ordered LaTe$_{0.75}$S$_{0.25}$(01$\bar{1}$8) in R$\bar{3}$m, rhombohedral by r2SCAN => r2SCAN-calculated energy of nondissociative adsorption of H$_{2}$ -0.13 eV
BiGeTb in Cmcm, orthorhombic by r2SCAN+rVV10 => E$_{f}$ -0.70 eV atom⁻¹